Computed values

When MgZnGeO4 (C2/m) is calculated with DFT-PBE, the volume is 11.5 A^3/atom.

When a 2D form of SnSSe (P2$_1$/m, no. 11) (2 monolayers) is calculated with r²SCAN+D3(BJ), the cleavage energy E$_{cl}$ is 0.29 J/m².

When the (0001) face of ScInO$_3$ (R$\bar{3}$, no. 148) (film 19.1 angstroms in thickness) is calculated with SCAN (remark: doubtful: it includes the strain energy of another functional's geometry), the surface energy per unit area is 1.37 J/m².

When the (010) face of PdNiGeSi (Pmn2$_1$, no. 31) (film 16.6 angstroms in thickness) is calculated with DFT (LDA), the workfunction is 5.00 eV.